DFT results

Compound & Symmetry & Case & Theory & Remark & Result \\
\hline
ruthenium (Ru) & P6₃/mmc & bound vacancy–phosphorus pair, vacancies in thermal equilibrium, PH₃ and H₂ partial pressures of 1 bar each, neglecting compound formation & RPBE on rescaled r2SCAN geometries & not checked against measurements; beyond the dilute limit, so only a formal value & base-10 logarithm of the solid solubility of phosphorus at 400 °C in atoms per matrix atom -1.2; base-10 logarithm of the solid solubility of phosphorus at 800 °C in atoms per matrix atom 0.2 \\
gaseous Zr(NEtMe) & - & name: (ethylmethylamido)zirconium & ωB97M-V//ωB97X-D3(BJ) & not checked against measurements & vertical photodetachment energy of the anion 0.52 eV \\
gaseous NiF(dmamp) & - & name: (1-dimethylamino-2-methyl-2-propoxo)fluoronickel & B2GP-PLYP-D3(BJ)//ωB97X-D3(BJ) & not checked against measurements; the double hybrid and the other functionals disagree; spin-contaminated; an electronic state is unsure & electron affinity at the fixed neutral geometry -0.36 eV \\
CH2NCH2 adsorbed on Al/Co-terminated CoAl(110) & - & - & rev-vdW-DF2 & - & nearest-neighbour C_ads–Co_surf distance 1.99 Å; nearest-neighbour N_ads–Al_surf distance 1.97 Å; nearest-neighbour N_ads–Co_surf distance 2.09 Å; maximum C–H bond distance in the adsorbate 1.10 Å; maximum C–N bond distance in the adsorbate 1.44 Å \\
zinc-blende indium arsenide & F4̄3m & Er dopant on an In site & r2SCAN+rVV10 with HSE06 band edges & this method missed its lab check & single stable charge state of the dopant 0.00 e \\
hydroxylated α-cristobalite SiO₂(101) (4.9 OH/nm², single silanols) & - & etch step (*O)3Si(CF3) + HCl(g) → (*O)2SiCl(CF3) + *OH (HCl breaking the Si-O back bond), simulation cell of 1.63 nm² & HSE06-D3(BJ)//r2SCAN+rVV10 & - & calculated HOMO–LUMO gap of the thin slab before the step, including surface states 7.87 eV; E_HOMO − E_vac of the slab before reaction -9.34 eV; lowest unoccupied level of the slab relative to the vacuum level before reaction -1.47 eV; calculated gap between the highest occupied and lowest unoccupied levels of the thin slab at the TS, including surface states 7.01 eV; calculated bandgap of the thin slab with surface states in the adsorbed-product configuration 7.65 eV \\
OCH₃ bound to hydroxylated α-Al₂O₃(0001), areal density of bridging OH 15.3/nm² & - & molecular adsorption, coverage 0.73 nm⁻² & RPBE-D3//r2SCAN+rVV10 & not checked against measurements & E_ad (negative values indicate attraction to the surface) -0.56 eV \\
isolated Se⁰–Br⁰ atom pair & - & lowest-lying state found, measured from the free-atom dissociation limit & scalar-relativistic ωB97M-V & not checked against measurements & interaction potential at an internuclear distance of 1.3 Å 40.48 eV; interaction potential at an internuclear distance of 1.4 Å 25.44 eV; interaction potential at an internuclear distance of 1.5 Å 15.32 eV; interaction potential at an internuclear distance of 1.6 Å 8.583 eV; interaction potential at an internuclear distance of 1.8 Å 1.314 eV; interaction potential at an internuclear distance of 2 Å -1.522 eV \\
pristine copper (111) substrate & - & surface Cu atom (bonded to 9 Cu, and to Si and I of the adsorbate; 0.1 Å above the adsorbate-free surface's top heavy atom; one of 2 alike) beside intact adsorbed SiH2I2, adsorbed at an areal density of 1.14/nm² & RPBE ΔSCF on r2SCAN+rVV10 geometries & its lab check passed, but had no case like this; partly dissociated, with a bond stretched by over 18%; at best metastable, as a reacted form is lower & Cu 2p3/2 core-level binding energy relative to E_F (calibrated against one experimental peak) 933.10 eV; E_B(Cu 2p3/2) − E_B(substrate Cu 2p3/2) 0.29 eV \\
the gas-phase ion-pair formation e⁻ + SiClBrI → SiClBr⁺ + I⁻ + e⁻ & - & - & B2GP-PLYP-D3(BJ)//ωB97X-D3(BJ) & not checked against measurements & thermodynamic threshold energy at 0 K 7.88 eV \\
amorphous Si2N2O with 1.7 NH2, 3.4 OH and 3.4 NH per nm² & - & PH3 adsorbed, 1.18 nm² cell & r2SCAN+rVV10 & one patch of a glass that a learned potential made; the slab has a lower form & shortest distance from the molecule's P to the surface's N 3.31 Å; net charge of the adsorbed molecule by Bader charge analysis 0.02 e \\
the gas-phase reaction InF3(C2H4) → InF3 + C2H4 & - & - & a collision-limit estimate on CCSD(T)//PBE0-D3(BJ) & not checked against measurements & upper bound on log10(k∞/s⁻¹) at 200 °C 8.0; upper bound on log10(k∞/s⁻¹) at 300 °C 9.4; upper bound on log10(k∞/s⁻¹) at 400 °C 10.3 \\
tantalum trialuminide (Al₃Ta) & I4/mmm & tantalum self-interstitial (Taᵢ), D0₂₂ phase & DFT (r2SCAN) & not checked against measurements; its lowest form is Ta on Al's site plus Al interstitial & pressure derivative of the migration enthalpy, ∂H_m/∂p, for hops along c 6.8 Å^3; Vineyard attempt frequency along c 58 THz; unstable-mode frequency (magnitude) at the saddle point for diffusion along [001] 4.4 THz \\
clean (010)-oriented NiSi surface (Pnma convention, b shorter than a and c) & - & C atom (bonded to 3 H and In; one of 2 alike) of intact adsorbed InMe3, adsorbed at an areal density of 0.89/nm² & PBEsol ΔSCF on r2SCAN+rVV10 geometries & not checked against measurements; the thin slab distorts; the surface is metastable, as it has a lower form; partly dissociated, with a bond stretched by over 18%; at best metastable, as a reacted form is lower & C 1s core-electron binding energy shift (ΔCEBE) from C attached to 3 H and one In in gaseous Me3In, with the substrate's pre-adsorption work function φ added -1.35 eV \\
O_i in a TaN(001)/a-Al₂O₃/TaN(001) stack with 4.8 extra O atoms/nm² & - & electrode side of interface 1, 3.3 Å from the interface, 8.0×10¹³ /cm² & DFT (PBEsol) & one site in one model & net atomic charge of O from Bader analysis -1.23 e \\
aqueous [VO2(C3H4O4)(H2O)3]⁺ & - & octahedral, singlet, ligand bound by 1 carboxyl O, protonated at carboxyl O ×2; ligand, in any protonation state: malonate & ωB97M-V/SMD//B3LYP-D4 with 12 explicit outer waters & - & total IAO charge on the outer water molecules 0.46 e \\
a-In–Ga–Zn–O with cation ratio In:Ga:Zn = 4:1:1 & - & O atom (neighbours Zn at 1.92 Å (which has 5 O), In at 2.00 Å (5 O), In at 2.06 Å (6 O)), melt-quench model no. 2, without defects, 1 eV smearing, energy calibration from the experimental ZnO peak position & r2SCAN with a full core hole & such values missed their lab check; a learned potential made the glass & leading-edge position of the O K-edge XAS at σ_abs = 0.25 Mb 531.51 eV; O K-edge absorption centroid position in the 528–548 eV window 538.79 eV; O K-edge XAS peak position (1st of 3 peaks) 533.0 eV; hν at the 2nd of 3 O K-edge absorption maxima 535.7 eV; photon energy at the 3rd of 3 O K-edge absorption maxima 544.2 eV \\
Mo(110) surface with a 1/2 ML (2×1) oxygen overlayer in threefold sites & - & C atom (in C3H9Si; bonded to 3 H and Si; one of 3 alike) of the adsorbed product of the step SiMe3(NMe2) → SiMe3* + NMe2*, adsorbed at an areal density of 0.89/nm² & PBEsol ΔSCF on r2SCAN+rVV10 geometries & not checked against measurements; the product may have lower forms; the hole is probably overscreened in this small cell & C 1s binding energy plus the adsorbate-free surface's work function, minus the 1s binding energy of C bonded to 3 H and one Si in gas-phase Me3SiNMe2 -0.25 eV \\
gaseous SbFBr & - & name: bromofluoroantimony & ωB97M-V//ωB97X-D3(BJ) & - & Sb 5p character of the orbital vacated on vertical ionization 80 %; Br 4p character of the orbital vacated on vertical ionization 12 %; F 2p character of the orbital vacated on vertical ionization 5 %; RMS radius of the orbital vacated by vertical ionization 1.8 Å \\
BaPb₃ & R3̄m & r²SCAN geometry & r2SCAN+SOC & - & average Fermi velocity 5.16 ×10⁵ m/s \\
amorphous SiBCN with 8% H (modelled as Si28B24N54C8H10) & - & one Kr atom & r2SCAN on r2SCAN+rVV10 geometries & not checked against measurements; the glass is a bond-switching model & median permeation activation energy E_P (5 cells, maximum along the most favorable pathway through the glass, measured from the free gas) 2.51 eV \\
[Pt(OH)₆]²⁻ anion in water & - & singlet state, octahedral geometry & ωB97M-V/SMD//B3LYP-D4 with 12 explicit outer waters & - & average summed intrinsic atomic orbital charge of the outer-sphere waters -0.85 e \\
bimolecular gas-phase exchange MoOCl₄ + Al(C₂H₅)₃ → MoO(C₂H₅)Cl₃ + Al(C₂H₅)₂Cl & - & - & PW6B95-D3(BJ)//ωB97X-D3(BJ) & not checked against measurements & H(products) − H(reactants) at 298 K -105.0 kJ/mol \\
gas-phase dissociation Mg(iPr)Cl → MgCl + iPr & - & - & PBE0-D3(BJ)//ωB97X-D3(BJ) & not checked against measurements & BDE at 0 K 1.98 eV \\
Cl⁻ + SiCl₃OSiCl₂⁺ (rearranged) ion-pair channel of gas-phase (SiCl₃)₂O under electron impact & - & parent molecule: hexachlorodisiloxane & ωB97M-V//ωB97X-D3(BJ) & not checked against measurements & thermodynamic threshold energy at 0 K 8.33 eV \\
beta-silicon nitride & P6₃/m & nitrogen self-interstitial (Nᵢ), charge -3, atom: N with 3 Si at 1.74 Å, part of the defect & PBEsol ΔSCF on r2SCAN geometries & such values missed their lab check & ΔE_B(N 1s) relative to the perfect-crystal N site average -2.56 eV \\
hydroxyl-covered anatase TiO₂(001) with a terminal OH density of 4.7 × 10¹⁴ cm⁻² & - & C atom (in C6H19N2Si, which has no bond to the surface; bonded to 3 H and N; C-N 1.49 Å; one of 3 alike) of reacted SiMe2(NMe2)2 (turned into C6H19N2Si (with H from the slab, with no bond to the surface)), adsorbed at an areal density of 0.78/nm² & r2SCAN ΔSCF on r2SCAN+rVV10 geometries & its lab check passed, but had no case like this; the real surface's full reconstruction is left out; other products may be lower & C 1s binding energy (referenced to the vacuum level of the adsorbate-free surface, calibrated to one measured line) 291.98 eV \\
Si(100)(2×1) with two Cl atoms per dimer (one on each Si) & - & etch step (*Si)2(*SiCl)SiCl + NH3(g) → (*Si)2(*SiCl)Si(NH2) + HCl(g) (NH3 replacing Cl), simulation cell of 1.18 nm² & rev-vdW-DF2//r2SCAN+rVV10 & r2SCAN+rVV10 missed its lab check on barriers; a higher saddle may lie on the way; the saddle covers only a later part of the step; the saddle covers only part of the step & energy barrier for the back reaction from the adsorbed product complex 0.18 eV \\
F–H bond scission of HF* to F* + H* over the N/Ti termination of TiN(100) & - & - & harmonic transition-state theory on r2SCAN+rVV10//rev-vdW-DF2 & the same calculation in rev-vdW-DF2 missed its lab check on barriers; no saddle, as the path falls straight to the products; a reactant or product has no intact minimum & log10 of the reverse rate constant in s⁻¹ at 300 °C, per site at unit coverages 3.1 \\
Pca2₁ ZrO₂ with 6.25% Ge on the cation sites & - & (001) film, ε_xx = ε_yy = +1%, single SQS cell (Zr₃₀Ge₂O₆₄) & DFT (PBEsol) & not checked against measurements & lattice parameter a 5.332 Å; lattice parameter b 5.083 Å; c-axis lattice parameter 5.028 Å \\
wz-ZnO with a cation-site Ca concentration of 8.33% & - & (0001) film, ε_xx = ε_yy = -3%, single SQS cell (Zn₄₄Ca₄O₄₈) & r2SCAN+rVV10 & not checked against measurements & clamped static relative permittivity perpendicular to the c axis 8.26; ε_33^S (static) 8.89 \\
(312) twin boundary in θ-CuAl2 & - & - & RPBE & not checked against measurements; the cut leaves faces that lie above the crystal's plain ones & separation work 1.88 J/m2 \\